At the r2SCAN meta-GGA level, the Mössbauer hyperfine parameters of 197Au in LaAgAuGe2 (I-4m2) shows a quadrupolar splitting for Au of -0.91 mm/s, an EFG tensor eigenvalue V_zz for Au of -8.58 ×10²¹ V/m² and an EFG asymmetry (Au) of 0.00. According to r2SCAN meta-GGA, the Mössbauer hyperfine parameters of 197Au in TaRh2Au (P4/mmm) has a quadrupolar splitting for Au of -0.78 mm/s, an EFG tensor eigenvalue V_zz for Au of -7.32 ×10²¹ V/m² and an EFG asymmetry (Au) of 0.00. According to r2SCAN meta-GGA, the Mössbauer hyperfine parameters of 193Ir in ZrTaCo2Ir2Zn2 (P-4m2) has a quadrupolar splitting for Ir of 0.38 mm/s, an EFG tensor eigenvalue V_zz for Ir of 2.33 ×10²¹ V/m² and an EFG asymmetry (Ir) of 0.64. At the r2SCAN meta-GGA level, the 197Au Mössbauer spectrum of Ta2RhAu (P4/mmm) shows a quadrupolar splitting for Au of -2.56 mm/s, an EFG tensor eigenvalue V_zz for Au of -24.2 ×10²¹ V/m² and an EFG asymmetry (Au) of 0.00. According to r2SCAN meta-GGA, the 197Au Mössbauer spectrum of PtAuZn6 (C2/m) has a quadrupolar splitting for Au of -1.15 mm/s, an EFG tensor eigenvalue V_zz for Au of -10.4 ×10²¹ V/m² and an EFG asymmetry (Au) of 0.52. According to r2SCAN meta-GGA, the 193Ir Mössbauer spectrum of CoIr (C2/m) has a quadrupolar splitting for Ir of -1.05 mm/s, an EFG tensor eigenvalue V_zz for Ir of -6.52 ×10²¹ V/m² and an EFG asymmetry (Ir) of 0.54. At the r2SCAN meta-GGA level, the 197Au Mössbauer spectrum of YMg2ZrAu4 (P4/mmm) shows a quadrupolar splitting for Au of 0.57 mm/s, an EFG tensor eigenvalue V_zz for Au of 4.83 ×10²¹ V/m² and an EFG asymmetry (Au) of 0.82. At the r2SCAN meta-GGA level, the Mössbauer hyperfine parameters of 197Au in Sc2RhAu (P4/mmm) shows a quadrupolar splitting for Au of 0.14 mm/s, an EFG tensor eigenvalue V_zz for Au of 1.32 ×10²¹ V/m² and an EFG asymmetry (Au) of 0.00. At the r2SCAN meta-GGA level, the Mössbauer hyperfine parameters of 197Au in K4Tl3AuO8 (C2/m) shows a quadrupolar splitting for Au of -0.90 mm/s, an EFG tensor eigenvalue V_zz for Au of -7.75 ×10²¹ V/m² and an EFG asymmetry (Au) of 0.75. According to r2SCAN meta-GGA, the Mössbauer hyperfine parameters of 193Ir in VRhIr2 (Cmcm) has a quadrupolar splitting for Ir of 1.33 mm/s, an EFG tensor eigenvalue V_zz for Ir of 7.45 ×10²¹ V/m² and an EFG asymmetry (Ir) of 1. According to r2SCAN meta-GGA, the Mössbauer hyperfine parameters of 197Au in V6AuGa (Pm-3) has a quadrupolar splitting for Au of 0.42 mm/s, an EFG tensor eigenvalue V_zz for Au of 3.93 ×10²¹ V/m² and an EFG asymmetry (Au) of 0.00. According to r2SCAN meta-GGA, the Mössbauer hyperfine parameters of 197Au in Pd8AuSi2 (P1) has a quadrupolar splitting for Au of 1.04 mm/s, an EFG tensor eigenvalue V_zz for Au of 9.63 ×10²¹ V/m² and an EFG asymmetry (Au) of 0.30. At the r2SCAN+rVV10 level, the 197Au Mössbauer spectrum of SrAuScTe3 (Pnma) shows a quadrupolar splitting for Au of -0.63 mm/s, an EFG tensor eigenvalue V_zz for Au of -5.92 ×10²¹ V/m² and an EFG asymmetry (Au) of 0.00. At the r2SCAN meta-GGA level, the Mössbauer hyperfine parameters of 197Au in RbAuF6 (R-3) shows a quadrupolar splitting for Au of 0.05 mm/s, an EFG tensor eigenvalue V_zz for Au of 0.48 ×10²¹ V/m² and an EFG asymmetry (Au) of 0.00. At the r2SCAN meta-GGA level, the Mössbauer hyperfine parameters of 193Ir in BaMg2IrIn (P4/mmm) shows a quadrupolar splitting for Ir of -1.12 mm/s, an EFG tensor eigenvalue V_zz for Ir of -7.29 ×10²¹ V/m² and an EFG asymmetry (Ir) of 0.00. At the r2SCAN meta-GGA level, the Mössbauer hyperfine parameters of 193Ir in MgNi14Ir (Amm2) shows a quadrupolar splitting for Ir of 0.68 mm/s, an EFG tensor eigenvalue V_zz for Ir of 4.01 ×10²¹ V/m² and an EFG asymmetry (Ir) of 0.82. At the r2SCAN meta-GGA level, the Mössbauer hyperfine parameters of 193Ir in LaMgIrIn3 (Pmma) shows a quadrupolar splitting for Ir of 0.97 mm/s, an EFG tensor eigenvalue V_zz for Ir of 6.25 ×10²¹ V/m² and an EFG asymmetry (Ir) of 0.23. According to r2SCAN meta-GGA, the Mössbauer hyperfine parameters of 193Ir in KNaIrF6 (P312) has a quadrupolar splitting for Ir of 7.01 mm/s, an EFG tensor eigenvalue V_zz for Ir of 45.5 ×10²¹ V/m² and an EFG asymmetry (Ir) of 0.00. At the r2SCAN meta-GGA level, the 197Au Mössbauer spectrum of AuSc4N3 (P63/mmc) shows a quadrupolar splitting for Au of -2.32 mm/s, an EFG tensor eigenvalue V_zz for Au of -21.9 ×10²¹ V/m² and an EFG asymmetry (Au) of 0.00. At the r2SCAN meta-GGA level, the Mössbauer hyperfine parameters of 197Au in Sc2FeAu (P4/mmm) shows a quadrupolar splitting for Au of -1.93 mm/s, an EFG tensor eigenvalue V_zz for Au of -18.2 ×10²¹ V/m² and an EFG asymmetry (Au) of 0.00. According to r2SCAN meta-GGA, the Mössbauer hyperfine parameters of 193Ir in La4IrIn2 (C2/m) has a quadrupolar splitting for Ir of 5.55 mm/s, an EFG tensor eigenvalue V_zz for Ir of 35.8 ×10²¹ V/m² and an EFG asymmetry (Ir) of 0.17. At the r2SCAN meta-GGA level, the Mössbauer hyperfine parameters of 193Ir in La3Mg3Ir2Pd (P-62m) shows a quadrupolar splitting for Ir of 2.64 mm/s, an EFG tensor eigenvalue V_zz for Ir of 17.1 ×10²¹ V/m² and an EFG asymmetry (Ir) of 0.00. According to r2SCAN meta-GGA, the Mössbauer hyperfine parameters of 197Au in Cs2Au2Tl (C2/c) has a quadrupolar splitting for Au of 2.07 mm/s, an EFG tensor eigenvalue V_zz for Au of 18.9 ×10²¹ V/m² and an EFG asymmetry (Au) of 0.42. According to r2SCAN meta-GGA, the 197Au Mössbauer spectrum of Ba4Au (I41/amd) has a quadrupolar splitting for Au of -3.58 mm/s, an EFG tensor eigenvalue V_zz for Au of -33.7 ×10²¹ V/m² and an EFG asymmetry (Au) of 0.00.